Simulation summary

orthorhombic ScFe₂O₄ (Imma) | DFT-PBE | enthalpy of formation -1.98 eV per atom
monoclinic FeMn₂CrP₄ (Cc) | DFT-r2SCAN | volume per atom 12.3 Å3/atom
orthorhombic PtK₂Te₂ (Immm) | DD-r2SCANH with spin-orbit coupling | DD-r²SCANH direct–fundamental gap difference Eg,dir − Eg 0.59 eV
rhombohedral Co₃Mg₄Ca₄H₁₉ (R3m) | DFT-r2SCAN | volume per atom 9.7 Å3/atom